orthorhombic YO(NO3) (space group Pcca, no. 54), at 300 K / r2SCAN+rVV10 / median phonon mean free path for heat conduction: 6.8 nm / κ-weighted median phonon speed: 2.9 km/s / median relaxation time τ of the heat carriers: 2.6 ps
InAs–AlN interface / DFT-r2SCAN (remark: a learned potential made the glass; this method failed its lab check) / gate dielectric density: 2.978 g/cm³ / gate dielectric optical permittivity ε_opt: 4.407
orthorhombic KO2 (space group Immm, no. 71) / DFT-r2SCAN / K 3p PDOS per atom integrated over occupied states: 6.0 / occupied K 3p band center relative to the valence band maximum: -13.47 eV / O 2p PDOS per atom integrated over occupied states: 4.2 / occupied O 2p band center relative to the valence band maximum: -4.75 eV
OI-HfO2, Sc substitutional on Hf, in the growth that favours it most / r2SCAN with HSE06 band edges / defect formation energy of the +1 charge state for E_F at the valence band edge: 0.74 eV / defect formation energy of the 0 charge state for E_F at the valence band edge: 1.64 eV / defect formation energy of the -1 charge state for E_F at the valence band edge: 2.63 eV
hexagonal Mg2Ti3O8 (space group P6_3mc, no. 186), Nb substitutional on Ti, in the growth that favours it most / r2SCAN with HSE06 band edges (remark: further charges may be stable) / defect formation energy of the +1 charge state for E_F at the valence band edge: -3.40 eV / defect formation energy of the 0 charge state for E_F at the valence band edge: 0.18 eV
triclinic FeNbF6 (space group P-1, no. 2) / r2SCAN+U / root-mean-square displacement of fluorine atoms along a at 298 K: 0.146 Å / root mean square displacement (RMSD) of F along the crystallographic b axis at 298 K: 0.145 Å / √⟨u_c²⟩ of F at 298 K: 0.144 Å
orthorhombic Ag2SnGeTe4 (space group Fmm2, no. 42) / r2SCAN+rVV10 / universal anisotropy index A^U: 1.9
Zr5CoRu4 (space group P4/mmm) / r2SCAN with spin–orbit coupling / magnetic anisotropy constant K: 0.0047 MJ/m³ / magnetocrystalline anisotropy (MCA): 0.0051 meV per magnetic atom
chalcopyrite CuBSe2, B self-interstitial, in the growth that favours it most / r2SCAN with HSE06 band edges (remark: further charges may be stable) / midgap formation energy: 3.22 eV
Ti6Ni5Ru (space group C2/m) / DFT-r2SCAN / magnetic moment: 0.0 μB/atom
TiVWMn (space group F-43m) / DFT-r2SCAN / magnon bandwidth: 322 meV
orthorhombic VCoRuRh (space group Pmmm, no. 47) / DFT-r2SCAN / T_N: 283 K / Weiss temperature: 68 K / spin-wave velocity along the slowest direction: 27 km/s